r²SCAN gives LaPd₄Si₂ in P4₂/mnm, no. 136 a mean Bader charge on lanthanum atoms of 1.57 e, a mean Bader charge on palladium atoms of -0.53 e and a mean Bader charge on silicon atoms of 0.27 e.

r²SCAN predicts that Na₂SrNp₂O₇ in I4/mmm, no. 139 has a CBM effective mass of 7.90 mₑ.

r²SCAN+rVV10 predicts that C₁₄H₃₆Cd₂Cl₈N₆ in P-1, no. 2 has an effective mass mn* for electrons 22° away from the a axis of 1.4 mₑ, an electron effective mass me* at 13° to [1−11] of 1.8 mₑ and an electron effective mass me* at 18° to [011] of 3.6 mₑ.

r²SCAN+U predicts that Cu₈Fe₂O₅(PO₄)₄ in C2/m, no. 12 has a 2p-projected electron count per O site in the occupied bands of 5.1 and a band center ε_2p − E_VBM of occupied O states of -3.89 eV.